We ran optB88-vdW on As_Si (next to 1 Mo, 5 Si and 4 W) in W3MoSi8 (#65) (1/16 substitution) and found that its electronic DOS in a window of about ±0.4 eV centered on the Fermi energy is 0.171 states/eV per atom.

We ran DFT (r2SCAN) on Sc4AuGa3 (P4/mmm) and found that its electronic DOS in a window of about ±0.2 eV centered on the Fermi energy is 0.634 states/eV per atom.

When Ag_Rh in Zr5Rh2Pt (#69) (1/8 substitution) is calculated with DFT (r2SCAN), the electronic DOS in a window of about ±0.4 eV centered on the Fermi energy is 1.020 states/eV per atom.

When Al6P5Sb (#156) is calculated with TPSS, the calculated HOMO-LUMO gap is 0.000 eV.

We ran hybrid DFT (HSE06) on Cd4ZnSe5(11-20) (#160) (6.3 Å slab) and found that its calculated VBM–CBM gap is 2.4 eV.

We ran PBEsol+SOC on the (110) surface of TaMnFeSn (F-43m) (6.4 Å film) and found that its largest local spin magnetic moment μ_spin is 3.181 Bohr magnetons and its largest magnitude of the atomic orbital moment μL is 0.046 Bohr magnetons.

When TaV2Ni (#40) is calculated with SOGGA, the V/N is 13 Å3/atom.

When AgGaOS(001) (#14) (11.6 Å slab) is calculated with vdW-DF2, the E_vac − E_CBM is 4.7 eV.

When the (110) surface of ScFeAl2 (P4/mmm) (8.3 Å film) is calculated with DFT (r2SCAN), the electronic DOS in a window of about ±0.2 eV centered on the Fermi energy is 0.653 states/eV per atom, the spin polarisation near the Fermi level is -9.88 % and the largest local spin magnetic moment μ_spin is 2.546 Bohr magnetons.

We ran DFT (LDA) on S substituting for O (site 2 of 6) in Ca4LaB3O10 (Cm) (1 in 20) (remark: doubtful: it includes the strain energy of another functional's geometry) and found that its substitutional energy is 4.3 eV.

We ran DFT (r2SCAN) on Zr4TiSn3O16 (#25) and found that its average electron effective mass is 0.77 m_0.

We ran DFT (r2SCAN) on In_Hf× (14-fold site) in Hf6PtIn2 (#189) (27-atom supercell) and found that its electronic DOS in a window of about ±0.4 eV centered on the Fermi energy is 0.747 states/eV per atom.